Crystal & Space group & System & Functional & Result \\
\hline
triclinic K$_{2}$ZnSb(SH)S$_{3}$ & #2 & - & DD-r²SCANH with spin-orbit coupling & theoretical band gap 4.51 eV \\
tetragonal Fe$_{2}$PdCu & #99 & (211) surface plane & r2SCAN meta-GGA & surface energy σ 2.03 J m⁻² \\
orthorhombic V$_{2}$W & #67 & - & r2SCAN meta-GGA & net magnetization 0.00 μ_B/atom \\
tetragonal TaRh$_{6}$In$_{5}$ & #123 & - & r2SCAN meta-GGA & net magnetization 0.00 μ_B/atom \\